Calculated properties

LDA predicts that the (100) surface plane of CaPd2As2 (I4/mmm) (d_slab = 6.4 Å) (remark: doubtful) has a work function Φ of 4.3 eV.
rigid-ion Morse (force field) predicts that CoNiZr2O6 (R3) has a mean atomic volume of 12 Å³/atom.
PBEsol predicts that the (100) surface plane of AgInSe2 (P4/nmm) (d_slab = 7.9 Å) has a γ_surf of 0.4 J/m².
MACE-MPA-0 (machine-learned potential) gives the (100) surface plane of ordered Hf0.5Zr0.5O2 (I-4m2) (d_slab = 8.0 Å) a γ_surf of 0.8 J/m².
revPBE predicts that the point defect P_C in Ti2C (C2/m) (substitution level 1/12) has a density of states within about 0.4 eV of the Fermi energy of 0.665 states/eV per atom.
PET-OMat-S (machine-learned potential) gives the (100) surface plane of C49-TiSi2 (d_slab = 3.5 Å) a γ_surf of 2.0 J/m².
MS2 gives the neutral point defect H_i in spinel CdIn2O4 (relative to the pure elements, supercell of 28 atoms) (remark: doubtful: it includes the strain energy of another functional's geometry) a ΔE_f of 0.6 eV.
HSE06 predicts that the (010) surface plane of TaVO5 (P21/m) (d_slab = 9.3 Å) has a calculated lowest direct bandgap of 2.627 eV.